First-principles data

r²SCAN+rVV10 predicts that the SiC(110) (zinc blende structure)–Zn(0001) interface has an interlayer distance at the interface of 2.25 Å.
r²SCAN+rVV10 predicts that the Zr-terminated CaZrO$_3$(010) (orthorhombic perovskite structure)–NiAl(110) interface has an interlayer distance at the interface of 2.17 Å.